DFT results

With r²SCAN, we obtain for the Mössbauer hyperfine parameters of 193Ir in Ir6Nb3Zr in P2_1/m, monoclinic a mean isomer shift against Ir metal of 0.83 mm/s. Calculations on the Mössbauer hyperfine parameters of 193Ir in IrCoHf2Sb2 in Pm, monoclinic with r²SCAN yield a mean isomer shift against Ir metal of 0.52 mm/s. With r²SCAN, we obtain for the 193Ir Mössbauer spectrum of ThIrAl in P-62m a mean isomer shift against Ir metal of 1.76 mm/s. Calculations on the Mössbauer hyperfine parameters of 193Ir in Ir3CoLa2Si4 in P-4m2, tetragonal with r²SCAN yield a mean isomer shift against Ir metal of 1.05 mm/s. Calculations on the Mössbauer hyperfine parameters of 193Ir in In4Ir5Fe in P4/mmm, tetragonal with r²SCAN yield a mean isomer shift against Ir metal of -1.13 mm/s. Calculations on the Mössbauer hyperfine parameters of 193Ir in PdIr3Si4 in Pm, monoclinic with r²SCAN yield a mean isomer shift against Ir metal of -0.23 mm/s. With r²SCAN, we obtain for the 193Ir Mössbauer spectrum of RhIr2Cu in P4mm a mean isomer shift against Ir metal of 0.23 mm/s. Calculations on the Mössbauer hyperfine parameters of 193Ir in ZnIr3B2 in Pmma, orthorhombic with r²SCAN yield a mean isomer shift against Ir metal of -0.68 mm/s. Calculations on the 193Ir Mössbauer spectrum of Mg3Ir4Ga4 in Immm with r²SCAN yield a mean isomer shift against Ir metal of 0.28 mm/s. Calculations on the Mössbauer hyperfine parameters of 193Ir in Ir4ScLa2As3 in P-4m2, tetragonal with r²SCAN yield a mean isomer shift against Ir metal of -0.29 mm/s. Calculations on the Mössbauer hyperfine parameters of 193Ir in AuIr3La2Ge4 in P-4m2, tetragonal with r²SCAN yield a mean isomer shift against Ir metal of 0.25 mm/s. Calculations on the Mössbauer hyperfine parameters of 193Ir in Ir3RuLa2Si4 in P-4m2, tetragonal with r²SCAN yield a mean isomer shift against Ir metal of -0.01 mm/s. With r²SCAN, we obtain for the Mössbauer hyperfine parameters of 193Ir in PdIr4Ti5 in P4/mmm, tetragonal a mean isomer shift against Ir metal of 1.35 mm/s. With r²SCAN+rVV10, we obtain for the Mössbauer hyperfine parameters of 193Ir in Ir2Te2BrCl in Pmm2, orthorhombic a mean isomer shift against Ir metal of -0.70 mm/s. Calculations on the Mössbauer hyperfine parameters of 193Ir in Ir5Fe3 in Cmmm, orthorhombic with r²SCAN yield a mean isomer shift against Ir metal of 0.43 mm/s. Calculations on the 193Ir Mössbauer spectrum of Ir3S4 in C2/m with r²SCAN yield a mean isomer shift against Ir metal of -0.63 mm/s. Calculations on the Mössbauer hyperfine parameters of 193Ir in Ir3CoLa2P4 in P-4m2, tetragonal with r²SCAN yield a mean isomer shift against Ir metal of 0.24 mm/s. Calculations on the Mössbauer hyperfine parameters of 193Ir in Sn3AlIr4La2 in P-4m2, tetragonal with r²SCAN yield a mean isomer shift against Ir metal of -0.05 mm/s. With r²SCAN, we obtain for the Mössbauer hyperfine parameters of 193Ir in PdIr9W2 in P4/mmm, tetragonal a mean isomer shift against Ir metal of 0.32 mm/s. With r²SCAN, we obtain for the Mössbauer hyperfine parameters of 193Ir in Sn4Ir2La in Pnma, orthorhombic a mean isomer shift against Ir metal of -0.41 mm/s. With r²SCAN, we obtain for the 193Ir Mössbauer spectrum of W4Ir5Ga in P4/mmm a mean isomer shift against Ir metal of 0.53 mm/s. With r²SCAN, we obtain for the Mössbauer hyperfine parameters of 193Ir in Ir4La2Sb3As in P-4m2, tetragonal a mean isomer shift against Ir metal of -0.68 mm/s. Calculations on the Mössbauer hyperfine parameters of 193Ir in InIr2Mg4Ge in P-6m2, hexagonal with r²SCAN yield a mean isomer shift against Ir metal of 0.25 mm/s. With r²SCAN, we obtain for the Mössbauer hyperfine parameters of 193Ir in Ir12LaB6 in R-3m, rhombohedral a mean isomer shift against Ir metal of -0.33 mm/s. With r²SCAN, we obtain for the Mössbauer hyperfine parameters of 193Ir in Ir4RhCa2B4 in Fmmm, orthorhombic a mean isomer shift against Ir metal of 0.29 mm/s. With r²SCAN, we obtain for the Mössbauer hyperfine parameters of 193Ir in Ir4GeSi3 in Pm, monoclinic a mean isomer shift against Ir metal of -0.45 mm/s. With r²SCAN, we obtain for the Mössbauer hyperfine parameters of 193Ir in Ga4Ir3RuY2 in P-4m2, tetragonal a mean isomer shift against Ir metal of 0.76 mm/s. Calculations on the 193Ir Mössbauer spectrum of Sr2Ir4Sn3Ge in P-4m2 with r²SCAN yield a mean isomer shift against Ir metal of -0.13 mm/s. With r²SCAN, we obtain for the Mössbauer hyperfine parameters of 193Ir in Al7Ir5Ca6 in P6_3/mcm, hexagonal a mean isomer shift against Ir metal of 0.66 mm/s. Calculations on the Mössbauer hyperfine parameters of 193Ir in NbIr3Rb2O12 in C2, monoclinic with r²SCAN yield a mean isomer shift against Ir metal of 0.47 mm/s. With r²SCAN, we obtain for the Mössbauer hyperfine parameters of 193Ir in Ir3Si5 in P2_1/c, monoclinic a mean isomer shift against Ir metal of 0.44 mm/s. With r²SCAN, we obtain for the Mössbauer hyperfine parameters of 193Ir in Ir6Ru2Ni in C2/m, monoclinic a mean isomer shift against Ir metal of 0.48 mm/s.